Simulation summary

Within r2SCAN, ScAsS (space group Pnma) is found to have a computed electronic band gap of 0.19 eV.
Within PBEsol, TiCrMnC (space group P4/mmm) is found to have a computed electronic band gap of 0.00 eV.
InOsO4 (space group P-421m) was studied in HSE06, where its computed electronic band gap equals 1.51 eV.
GaAlS3 (space group Cc) was studied in HSE06, where its computed electronic band gap equals 3.41 eV.
Within r2SCAN, Si6B7P7H36 (space group R3m) is found to have a computed electronic band gap of 4.59 eV.
Within HSE06, Si2O3NH (space group P31) is found to have a computed electronic band gap of 6.67 eV.
B2SeS2 (space group I-42d) was studied in r2SCAN+rVV10, where its computed electronic band gap equals 3.30 eV.
FeF4 (space group I41md) was studied in HSE06, where its computed electronic band gap equals 3.70 eV.